Compound & Symmetry & System & Functional & Result \\
\hline
BiAgSr & P4/nmm, tetragonal & (001) slab, d$_{slab}$ = 22.5 Å & DFT (r2SCAN) & average nearest-neighbour interatomic distance 3.135 Å; extent of the slab's atomic coordinates along the surface normal 19.62 Å; shortest interatomic distance d$_{min}$ 3.032 Å \\
CdTe & Pmmn, orthorhombic & (100) slab, d$_{slab}$ = 11.5 Å & DFT (r2SCAN) & surface energy σ 0.24 J/m2 \\